When F_O in low-density a-InGaZnO₄ (5.24 g/cm³) (at an O position whose bonds measured 1.86 and 1.89 Å to Zn and 2.05 Å to In before the defect was introduced) is calculated with HSE06 (remark: a learned potential made the glass; not checked against measurements; one site in one model; includes a lasting rearrangement of the glass), the transition level (+/−) below E_c is -0.62 eV.